Computed values

According to DFT-PBEsol, WRh2Co (Ama2) (remark: without LO-TO splitting) has a highest zone-center phonon of 273 cm⁻¹.
At the DFT-PBEsol level, the point defect Si_Hf in cotunnite hafnium oxide (on 1 of 16 sublattice sites) shows a substitution energy of 3.76 eV.
According to r2SCAN+D4, a neutral Zn vacancy in BaZnGa (Pnma) (24-atom cell) has a density of states within about 0.4 eV of the Fermi level of 0.597 states/eV per atom.
According to DFT-r2SCAN, a neutral Sr vacancy (site 1 of 3) in Sr3CaFe4O12 (Amm2) (40-atom cell) (remark: doubtful) has a net spin moment of the cell of 30.69 μB.
At the mBEEF level, the (110) surface of ordered HgSe₀.₅Te₀.₅ (Pmn2₁) (4.0 Å thick) shows an electron affinity of 3.73 eV.
According to DFT-HSE06, the point defect Va_S⁰ (site 8 of 8) in ordered Mg₀.₂₅Hg₀.₁₂₅Zn₀.₆₂₅S (P3m1) (64-atom supercell, referenced to the pure elements) (remark: doubtful: it includes the strain energy of another functional's geometry) has a formation energy of 4.03 eV.
At the MS-B86bl level, the point defect Va_Mg⁰ (site 2 of 3) in Al₂Mg₆Sr (P4/mmm) (72-atom simulation cell) shows a density of states within about 0.4 eV of the Fermi level of 0.451 states/eV per atom.
At the HSE12s level, Na₃BaCa₂Sb₂Bi (Amm2) shows a calculated band gap of 1.17 eV.
At the DFT-r2SCAN level, the (001) surface of ordered TiTa₀.₅Nb₁.₅ (P1̄) (13.8 Å thick) shows a mean distance to the nearest neighbour of 2.747 Å, a distance between the film's outermost nuclei of 11.51 Å and a shortest distance between two atoms of 2.712 Å.
At the r2SCAN+SOC level, the (100) surface of Nb₂S (C2/m) (13.6 Å thick) shows a density of states within about 0.2 eV of the Fermi level of 0.494 states/eV per atom.
At the DFT (LDA) level, the (112̄0) surface of BiCa₂S (R3̄m) (6.0 Å thick) shows a work function of 2.57 eV.
At the DFT-r2SCAN level, AgLi₂AsSe₂S₂ (Fmm2) shows a bulk modulus of 36 GPa.
According to r2SCAN+SOC, the (110) surface of Cu₄Au (I4/m) (4.1 Å thick) has a density of states within about 0.2 eV of the Fermi level of 0.268 states/eV per atom.
At the DFT-r2SCAN level, the (112̄0) surface of Ir₃Mn (P6̄m2) (6.7 Å thick) (remark: doubtful) shows a magnetic moment of 0.72 μB per atom.
According to DFT (LDA), Cd₂Zn₄Ru (I4/mmm) (remark: doubtful: it includes the strain energy of another functional's geometry) has an energy of mixing from RuZn6 and RuCd6 in the Fm-3m structure of 71.45 meV/atom.
According to DFT-r2SCAN, Co substituting for W (site 1 of 2) in monoclinic WO3 (P21/c) (1 in 8) (remark: doubtful: it includes the strain energy of another functional's geometry) has a substitution energy of 9.16 eV.
According to DFT-r2SCAN, the (110) surface of InPd₈ (I4/mmm) (11.8 Å thick) has a work function of 4.95 eV.
At the DFT-r2SCAN level, Ga5P3As2 (Cm) shows a formation energy of -0.49 eV per atom.
According to MACE-MPA-0 (machine-learned potential), Ni₅Mn (Cmmm) (remark: without LO-TO splitting) has a highest zone-center phonon of 251 cm⁻¹.
At the DFT-HSE06 level, the point defect Va_As⁰ (site 2 of 5) in ordered InP₀.₃₇₅As₀.₆₂₅ (P3m1) (48-atom simulation cell) (remark: doubtful) shows a net spin moment of the cell of 1 μB.
According to PET-MAD-S 1.6 (machine-learned potential), In₂Pd₄LaSr₉ (P1) (intermediate pair configuration) has an interaction energy of the pair (negative for attraction) of 0.010 eV.
At the PET-OMat-S (machine-learned potential) level, the point defect Pd_Pt (site 3 of 4) in Zn₂Pt₉Hf (P4/mmm) (on 1 of 18 sublattice sites) shows a substitution energy of 0.01 eV.
According to DFT-HSE06, a neutral Ge-on-Ti antisite (8-fold site) in Zr5Ti5Ge6 (Amm2) (32-atom cell, from the pure elements) (remark: doubtful: it includes the strain energy of another functional's geometry) has a formation energy of 2.20 eV.
According to DFT-HSE06, Ag substituting for Pt in Ti2Pt2InBi (Fdd2) (1 in 8) has a calculated gap between filled and empty levels of 0.661 eV, a net spin moment of the cell of 1 μB and a largest spin moment on one atom of 0.911 μB.